| formula | symmetry | system | method | remark | result |
|---|---|---|---|---|---|
| Ga2CuV | #123 | point defect Vac_Ga^{×}, 32-atom cell, from the pure elements | PET-MAD-S 1.6 (machine-learned potential) | - | formation energy E_f 1.6 eV |
| Au4Pd3Y | #71 | (010) face, 10.3 Å film | HSE06 | - | calculated VBM–CBM gap 0.0 eV |
| SnBa4Si2Ge9 | #8 | - | PET-MAD-S 1.6 (machine-learned potential) | - | average volume per atom 26 Å^3/atom |
| MgNi2O5 | C2221 | neutral O vacancy (next to 2 Mg and 2 Ni), 32-atom cell | PBEsol | - | total magnetization of the cell 0.000 μB; largest single-site spin moment (m_max) 0.811 μB |
| Ni7Ta | #187 | - | PBEsol | - | density of states within about 0.4 eV of the Fermi energy 1.438 states/eV per atom |
| AuRb3K2O2Te | #25 | - | PBEsol | - | mean electronic dielectric constant ε_∞ 3.456; polarization-averaged long-wavelength refractive index 1.859 |
| Cu2HgSnTe4 | I-42m | W substituting for Hg, 1 in 4 | r²SCAN | doubtful: the moment doesn't fit the electron count, so bands are partly filled on this k-mesh | total magnetization of the cell 1.272 μB; largest single-site spin moment (m_max) 0.841 μB |
| Y4N3 | #166 | (11-20) face, 3.5 Å film | HSE06 | - | electron work function 2.8 eV |
| TeO3 | R-3c | Pd substituting for Te, 1 in 8 | PBEsol | - | total magnetization of the cell 1.999 μB; largest single-site spin moment (m_max) 0.351 μB |
| Cu3Si2 | R-3m | (10-11) surface, 9.3 Å film | HISS | - | electron work function 4.6 eV |
| ZnCd2MgS4 | #82 | point defect Zn_Cd^{×} (site 2 of 2), 32-atom cell, from the pure elements | r²SCAN | - | formation energy E_f -0.2 eV |
| VCa2O3 | #71 | neutral vanadium-on-Ca antisite defect, 36-atom cell | PBEsol+DMFT | - | largest lasting magnetic moment of any d shell in the paramagnetic regime 2.929 μB; highest instantaneous on-site magnetic moment of the d electrons 3.001 μB |
| WMoCr4S4Se8 | #8 | - | rVV10 | doubtful: the cells may be in different spin or electronic states, so their differences needn't come from the stated change | mixing energy relative to Cr2MoS2Se4 and Cr2WS2Se4 in the P3m1 structure -2.325 meV atom⁻¹ |
| BaMnRhP2 | I-4m2 | (100) surface, 3.9 Å film | PBEsol | - | electron work function 4.3 eV |
| AlInAsSb | #31 | (100) face, 19.5 Å film | SG4 | doubtful: it includes the strain energy of another functional's geometry | surface energy γ 0.5 J/m² |
| IrNiCuS4 | #74 | point defect Al_Ir, 1 in 4 | HSE06 | doubtful: the average over energy may be far from the value at the Fermi level itself, and can even change the other way | density of states within about 0.4 eV of the Fermi energy 0.166 states/eV per atom |
| La4PSb2As | #65 | - | SevenNet-l3i5 (machine-learned potential) | - | average volume per atom 32 Å^3/atom |
| Al2Ga3Sc3N8 | #81 | point defect V_N^{×} (next to 1 Al, 2 Ga and 1 Sc), 32-atom cell | r²SCAN | doubtful | total magnetization of the cell 1 μB |
| ZnCd2SSe2 | #36 | (110) face, 6.2 Å film | PBEsol | - | surface energy γ 0.6 J/m² |
| gadolinium ditelluride | #129 | (100) face, 8.8 Å film | HSE06 | doubtful: it includes the strain energy of another functional's geometry | surface energy γ 0.4 J/m² |
| Pt2Ta2ZrSe10 | #156 | - | rev-vdW-DF2 | - | density of states within about 0.4 eV of the Fermi energy 0.322 states/eV per atom |
| Si2PN | P2/m | - | MS-B86bl | doubtful: it includes the strain energy of another functional's geometry | mixing energy relative to SiN and SiP in the Pnnm structure 246.9 meV atom⁻¹ |
| sodium aurate | #63 | - | r²SCAN+D3(BJ)-ATM | - | calculated largest energy gap near the Fermi level 1.463 eV; calculated electronic gap between occupied and empty levels 1.463 eV |
| Hg3CdS2Te2 | #38 | point defect V_Hg^{×} (site 2 of 2), 32-atom cell, from the pure elements | PBEsol | - | formation energy E_f 1.6 eV |
| Sr2Au4InGa3 | P-4m2 | neutral Au interstitial, 30-atom cell, from the pure elements | PBEsol | - | formation energy E_f 0.8 eV |
| Pt2LaMg2 | #139 | - | SevenNet-l3i5 (machine-learned potential) | - | lowest zone-centre optic mode frequency (negative when imaginary) 54.25 1/cm |
| W2SrBaO8 | #119 | - | vdW-DF3-opt1 | - | calculated VBM–CBM gap 4.6 eV |
| Cr2WTiN2 | #99 | - | OFR2 | doubtful: it includes the strain energy of another functional's geometry | ΔE_f -0.8 eV atom⁻¹ |
| In2Sb2SeS | #6 | - | TPSSh | - | calculated VBM–CBM gap 1.4 eV |
| Pd2InGa | P4/mmm | Cd substituting for In, 1 in 8 | HSE06 | - | density of states within about 0.4 eV of the Fermi energy 0.263 states/eV per atom |
| LuKO2 | #194 | (11-20) face, 8.4 Å film | MACE-MPA-0 (machine-learned potential) | - | surface energy γ 1.0 J/m² |
| CoFeTaTi | #216 | point defect V_Ta^{×}, 32-atom cell, from the pure elements | optB88-vdW | doubtful: it includes the strain energy of another functional's geometry | formation energy E_f 2.0 eV |